Computed values

| compound | space group | system | functional | result |
|---|---|---|---|---|
| HfZr₂SiO₈ | I4̄ | - | HSE06 | calculated band gap 5.77 eV |
| (101̄1) CeLi₂N₂ surface | P3̄m1 | 5.4 Å film | PBEsol | surface energy 0.76 J/m2 |
| (010) Zn₂SrK₂S₄ surface | C2/m | 6.0 Å film | HSE06 | calculated band gap 2.61 eV |
| Ga₂MnO₄ | I4̄ | neutral Va_Ga defect (site 1 of 2), 35-atom cell, from the pure elements | r2SCAN+rVV10 | formation energy 5.96 eV |